First-principles data

Compound  System  Functional  Highest harmonic vibrational frequency [cm^-1]
aqueous [Ni(C2H3N)(H2O)5]²⁺  octahedral, triplet, ligand bound by 1 N; ligand, in any protonation state: acetonitrile  B3LYP-D4/C-PCM with no outer waters  3823
[MoOF₄(H₂O)]- (solvent: water)  distorted octahedral, doublet  B3LYP-D4/C-PCM with no outer waters  3831
[Ni(CH₃O₃S)(H₂O)₅]+ in water  octahedral, triplet, ligand bound by 1 sulfuryl O; ligand, in any protonation state: methanesulfonate  B3LYP-D4/C-PCM with no outer waters  3822
aqueous [SnF(OH)₅]²⁻ ion  octahedral, singlet  B3LYP-D4/C-PCM with no outer waters  3803
[LaF(H₂O)₈]2+ cation in aqueous media  capped square antiprismatic, singlet  B3LYP-D4/C-PCM with no outer waters  3841
[HfCl(OH)₄(H₂O)]- (solvent: water)  octahedral, singlet  B3LYP-D4/C-PCM with no outer waters  3845
[Hg(C₆H₅N₃)(OH)(H₂O)₂]+ in water  distorted seesaw, singlet, ligand bound by 1 ring N, protonated at ring N; ligand, in any protonation state: benzotriazole  B3LYP-D4/C-PCM with no outer waters  3842
aqueous [Sb(OH)4]⁻  seesaw, singlet  B3LYP-D4/C-PCM with no outer waters  3786
[TeF₆(OH)]- (solvent: water)  pentagonal bipyramidal, singlet  B3LYP-D4/C-PCM with no outer waters  3678
[Hf(C₂H₅O₂)(OH)₃(H₂O)] in aqueous solution  distorted octahedral, singlet, ligand bound by 1 alcohol O and 1 alcohol OH, protonated at coordinated alcohol O; ligand, in any protonation state: ethylene glycol  B3LYP-D4/C-PCM with no outer waters  3853
[Bi(C₂H₅O₇P₂)(OH)(H₂O)₄]- (solvent: water)  distorted pentagonal bipyramidal, singlet, ligand bound by 2 phosphoryl O, protonated at alcohol O and phosphoryl O; ligand, in any protonation state: 1-hydroxyethane-1,1-diphosphonate  B3LYP-D4/C-PCM with no outer waters  3837
[CeF₂(OH)(H₂O)₂] in aqueous solution  distorted trigonal bipyramidal, doublet  B3LYP-D4/C-PCM with no outer waters  3840